Calculated properties

WNi7 [P-6m2, #187]
functional: PBEsol+DMFT
largest lasting moment of a d shell in the paramagnet: 0.286 μB
largest instantaneous moment of a d shell: 1.043 μB
mass enhancement of the quasiparticles: 1.633

Co2PtNi [P4/mmm, #123]
functional: PBEsol+DMFT
largest lasting moment of a d shell in the paramagnet: 1.197 μB
largest instantaneous moment of a d shell: 1.749 μB
mass enhancement of the quasiparticles: 2.885

Co2Pd2Ni3 [R3m, #160]
functional: PBEsol+DMFT
largest lasting moment of a d shell in the paramagnet: 1.520 μB
largest instantaneous moment of a d shell: 1.853 μB
mass enhancement of the quasiparticles: 3.226

RuAg2Cu3 [P3m1, #156], -1.2% (0001) biaxial strain
functional: PBEsol+DMFT
largest lasting moment of a d shell in the paramagnet: 0.409 μB
largest instantaneous moment of a d shell: 1.574 μB
mass enhancement of the quasiparticles: 1.302

LaNiO3 [Imma, #74]
functional: PBEsol+DMFT
largest lasting moment of a d shell in the paramagnet: 0.529 μB
largest instantaneous moment of a d shell: 1.338 μB
mass enhancement of the quasiparticles: 2.570

Mn3PtPdNi7 [Pmmm, #47]
functional: PBEsol+DMFT
largest lasting moment of a d shell in the paramagnet: 3.581 μB
largest instantaneous moment of a d shell: 3.737 μB

NaAu3MnTe4 [P-43m, #215]
functional: PBEsol+DMFT
largest lasting moment of a d shell in the paramagnet: 3.849 μB
largest instantaneous moment of a d shell: 3.961 μB

CaFeSi2 [Cmcm, #63]
functional: PBEsol+DMFT
largest lasting moment of a d shell in the paramagnet: 0.556 μB
largest instantaneous moment of a d shell: 1.721 μB
mass enhancement of the quasiparticles: 1.530

BaCaRu2O6 [Pmn2_1, #31], 7.5 GPa
functional: PBEsol+DMFT
largest lasting moment of a d shell in the paramagnet: 1.110 μB
largest instantaneous moment of a d shell: 1.813 μB
mass enhancement of the quasiparticles: 2.337

IrNi5 [P-62m, #189], -1.5% (0001) biaxial strain
functional: PBEsol+DMFT
largest lasting moment of a d shell in the paramagnet: 0.271 μB
largest instantaneous moment of a d shell: 1.060 μB
mass enhancement of the quasiparticles: 1.717

MoSn3S8 [P3m1]
functional: PBEsol+DMFT
largest lasting moment of a d shell in the paramagnet: 0.649 μB
largest instantaneous moment of a d shell: 1.974 μB
mass enhancement of the quasiparticles: 1.565

iron hemiboride [I4/mcm, #140], (001) biaxial strain, ε_∥ = +2.4%, ε_⊥ = 0
functional: PBEsol+DMFT
largest lasting moment of a d shell in the paramagnet: 1.018 μB
largest instantaneous moment of a d shell: 2.008 μB
mass enhancement of the quasiparticles: 2.383

MnZn3Te2Se2 [Cmm2, #35]
functional: PBEsol+DMFT
remark: not the ground state
largest lasting moment of a d shell in the paramagnet: 4.690 μB
largest instantaneous moment of a d shell: 4.724 μB

Ti2ZrMoS8 [P2/m, #10], in the unit cell of Ti2ZrMoSe8
functional: PBEsol+DMFT
largest lasting moment of a d shell in the paramagnet: 1.338 μB
largest instantaneous moment of a d shell: 2.161 μB
mass enhancement of the quasiparticles: 2.144

Ca2Ti2O5 [P4/mmm, #123]
functional: PBEsol+DMFT
largest lasting moment of a d shell in the paramagnet: 0.150 μB
largest instantaneous moment of a d shell: 1.321 μB
mass enhancement of the quasiparticles: 1.258

Fe3Pd3Mn2 [Pmmm, #47], +1.6% (001) biaxial strain
functional: PBEsol+DMFT
remark: not the ground state
largest lasting moment of a d shell in the paramagnet: 3.875 μB
largest instantaneous moment of a d shell: 3.973 μB

CrAlF6 [R-3, #148]
functional: PBEsol+DMFT
largest lasting moment of a d shell in the paramagnet: 2.944 μB
largest instantaneous moment of a d shell: 3.025 μB

pyrite palladium diselenide
functional: PBEsol+DMFT
largest lasting moment of a d shell in the paramagnet: 0.079 μB
largest instantaneous moment of a d shell: 0.894 μB
mass enhancement of the quasiparticles: 1.090

C15 YCo2, +0.8% (111) biaxial strain
functional: PBEsol+DMFT
largest lasting moment of a d shell in the paramagnet: 0.357 μB
largest instantaneous moment of a d shell: 1.489 μB
mass enhancement of the quasiparticles: 1.641

Co3PtNi2 [P2/m, #10], uniaxially strained by +1.5% along [010]
functional: PBEsol+DMFT
largest lasting moment of a d shell in the paramagnet: 1.141 μB
largest instantaneous moment of a d shell: 1.726 μB
mass enhancement of the quasiparticles: 2.544

TiAl2Pt [P4/mmm]
functional: PBEsol+DMFT
largest lasting moment of a d shell in the paramagnet: 0.161 μB
largest instantaneous moment of a d shell: 1.641 μB
mass enhancement of the quasiparticles: 1.140

Sn2TiS3Te3 [P3m1], on the lattice of Sn2ZrS3Te3
functional: PBEsol+DMFT
largest lasting moment of a d shell in the paramagnet: 0.152 μB
largest instantaneous moment of a d shell: 1.474 μB
mass enhancement of the quasiparticles: 1.036

CrPd2Au6 [C2/m, #12]
functional: PBEsol+DMFT
largest lasting moment of a d shell in the paramagnet: 4.378 μB
largest instantaneous moment of a d shell: 4.455 μB

Nb2Mn3Al [P4/mmm], on the lattice of V2Mn3Al
functional: PBEsol+DMFT
largest lasting moment of a d shell in the paramagnet: 1.072 μB
largest instantaneous moment of a d shell: 2.213 μB
mass enhancement of the quasiparticles: 1.962

Ir3Co2 [Cmmm, #65]
functional: PBEsol+DMFT
largest lasting moment of a d shell in the paramagnet: 0.550 μB
largest instantaneous moment of a d shell: 1.583 μB
mass enhancement of the quasiparticles: 1.509

Ti2Au2AlTl [P-4m2, #115]
functional: PBEsol+DMFT
largest lasting moment of a d shell in the paramagnet: 0.003 μB
largest instantaneous moment of a d shell: 1.671 μB

Fe6CoNi3 [P4mm, #99]
functional: PBEsol+DMFT
largest lasting moment of a d shell in the paramagnet: 2.007 μB
largest instantaneous moment of a d shell: 2.462 μB

2H-BaNiO3 [P63/mmc]
functional: PBEsol+DMFT
largest lasting moment of a d shell in the paramagnet: 0.027 μB
largest instantaneous moment of a d shell: 1.178 μB

Nb2Fe7 [C2/m, #12], in the unit cell of Hf2Fe7
functional: PBEsol+DMFT
largest lasting moment of a d shell in the paramagnet: 1.266 μB
largest instantaneous moment of a d shell: 2.161 μB
mass enhancement of the quasiparticles: 2.532

TaFe3 [Pm-3m, #221]
functional: PBEsol+DMFT
largest lasting moment of a d shell in the paramagnet: 0.738 μB
largest instantaneous moment of a d shell: 1.887 μB
mass enhancement of the quasiparticles: 2.082

Mn4N3 [I4/mmm, #139]
functional: PBEsol+DMFT
largest lasting moment of a d shell in the paramagnet: 2.904 μB
largest instantaneous moment of a d shell: 3.240 μB

Cr3Au7 [C2/m, #12]
functional: PBEsol+DMFT
remark: not the ground state
largest lasting moment of a d shell in the paramagnet: 4.507 μB
largest instantaneous moment of a d shell: 4.566 μB